Computed values

| formula | space group | case | functional | remark | net magnetic moment μ [μB/atom] |
|---|---|---|---|---|---|
| VSnS2Se2 | P3m1, trigonal | (0001) biaxial strain, ε = +0.75% | PBE+D3(BJ) | - | 0.17 |
| BiMn2SbO6 | R3, rhombohedral | antiferromagnetic order between adjacent (0001) planes | DFT (PBEsol) | - | 0.20 |
| NiBi2S2Te2 | - | two-dimensional structure | LDA (VWN) | - | 0.19 |
| K2NaMn2F7 | I4/mmm, tetragonal | - | DFT (r2SCAN) | - | 0.00 |
| Ca5NiAl4P5 | P3m1, trigonal | - | DFT (PBE) | - | 0.00 |
| Y2MnCoO6 | P-6m2, hexagonal | - | DFT (PBE) | not the ground state | 0.56 |
| MgNiTi2O6 | R3, rhombohedral | under 7.5 GPa | DFT (PBEsol) | - | 0.20 |
| Fe3Co7 | Amm2, orthorhombic | (001) biaxial strain, ε = +1% | DFT (PBEsol) | - | 1.79 |